{"compound": "Y₂N", "space_group": "R3̄m, No. 166", "method": "PBEsol+U+SOC", "mean density of states in a window of roughly ±0.2 eV centred on EF [states/eV per atom]": 0.896}
{"compound": "CdAgLiSiSe₃Te", "space_group": "P1, No. 1", "method": "GGA-PBEsol", "mean atomic volume [A^3/atom]": 25.4}
{"compound": "ordered Zr₂Sn₀.₇₅Ge₀.₂₅", "space_group": "P422, No. 89", "method": "r²SCAN", "mean density of states in a window of roughly ±0.4 eV centred on EF [states/eV per atom]": 0.520}
{"compound": "ScInB₂Sb₄", "space_group": "I4̄2m, No. 121", "method": "GGA-PBEsol", "mean density of states in a window of roughly ±0.2 eV centred on EF [states/eV per atom]": 0.227}